Compound & Symmetry & Theory & Average distance from the Nb site to its 3 nearest neighbors [Å] \\
\hline
monoclinic niobium molybdenum chromium carbide (NbMoCr2C2) & #6 & r²SCAN & 2.145 \\